{"formula": "β-Ga2O3", "sg": "C2/m", "case": "Se on O's site, charge +3, spin 1/2, on the O site with 3 Ga at a mean 1.91 Å, about C1 symmetry, nucleus: Ga with 5 O at 1.89 to 2.03 Å and 1 Se at 2.63 Å, 2.63 Å from the atom with the most spin", "xc": "DFT-HSE06", "remark": "this charge is never the stable one", "quadrupole coupling eQVzz/h of ⁶⁹Ga [MHz]": -11.0, "field-gradient asymmetry η": 0.84, "net spin on the atom (in its Voronoi cell) [electrons]": 0.025, "net s spin on the atom (in its PAW sphere) [electrons]": -0.001, "net p spin on the atom (in its PAW sphere) [electrons]": 0.003, "net d spin on the atom (in its PAW sphere) [electrons]": 0.008}
{"formula": "wurtzite GaN", "sg": "No. 186", "case": "In–Mn complex (In_Ga–Mn_Ga), charge 0, spin 2, about Cs symmetry, nucleus: Ga with 4 N at 1.93 to 1.96 Å, 3.23 Å from the atom with the most spin, mean of 2 alike", "xc": "DD-PBE0 on HSE06 geometries", "quadrupole coupling eQVzz/h of ⁶⁹Ga [MHz]": -6.74, "net spin on the atom (in its Voronoi cell) [electrons]": 0.011}
{"formula": "InGaZnO4", "sg": "No. 10", "case": "substitutional W impurity at the Ga site, Ga and Zn ordered in rows, charge +2, spin 1/2, about Cs symmetry, nucleus: Ga with 5 O at 1.85 to 2.14 Å, 3.4 Å from the atom with the most spin, mean of 2 alike", "xc": "DFT-HSE06", "remark": "sensitive to the k-mesh", "quadrupole coupling eQVzz/h of ⁶⁹Ga [MHz]": 27.1, "field-gradient asymmetry η": 0.69, "net spin on the atom (in its Voronoi cell) [electrons]": 0.002, "net s spin on the atom (in its PAW sphere) [electrons]": 0.001}